formula, symmetry, theory, remark, largest atomic moment [μB], magnetisation [T], lead of parallel spins over the best other order [meV per magnetic atom], measured
Rb2CrBrCl3, Aea2, r2SCAN+U+rVV10, the magnetic order is undecided, 3.47, 0.23, 0.0, Rb2CrBrCl3 (phase not stated): saturation magnetisation 0.225 T